1. InAlO3 (No. 161), (11-20) surface plane, 7.7 Å film: DFT (LDA) electron affinity (EA) 5.25 eV
2. NaCl, (110) surface plane, 7.9 Å film: DFT-PBEsol electron affinity (EA) 1.94 eV; vs observed: NaCl (rock salt, Fm-3m): electron affinity 0.5 eV (single crystal, from lowering of Na work function at Na colloids in NaCl, photoconductivity versus photoemission threshold)
3. ZnBe3O4 (No. 38), (010) surface plane, 17.0 Å film: PBE+D3(BJ) electron affinity (EA) 4.05 eV
4. Ge2SiN4 (P21/m), (010) surface, 7.6 Å film: HSE06@PBE electron affinity (EA) 4.48 eV
5. Mg2PBr (R3m), (11-20) surface, 12.7 Å film: DFT-PBE electron affinity (EA) 4.11 eV
6. LiNa2F3 (No. 164), (10-10) surface plane, 11.0 Å film: PBE+D4 electron affinity (EA) 1.57 eV
7. CsI3 (No. 62), (001) surface plane, 15.1 Å film: DFT-PBE electron affinity (EA) 4.02 eV
8. In3PAsSb (No. 44), (100) surface plane, 8.9 Å film: DFT-PBE electron affinity (EA) 4.10 eV
9. HfSiO4 (No. 65), (010) surface plane, 6.5 Å film: DFT-PBEsol electron affinity (EA) 5.37 eV
10. SnTiS4 (No. 74), (110) surface plane, 7.5 Å film: DFT-HSE06 electron affinity (EA) 5.20 eV
11. ZnSn3O4 (No. 25), 2D sheet, 2 layers: PBE+D3(BJ) (remark: doubtful) electron affinity (EA) 3.36 eV
12. AlInP2 (No. 31), (100) surface plane, 8.0 Å film: DFT-PBEsol electron affinity (EA) 3.83 eV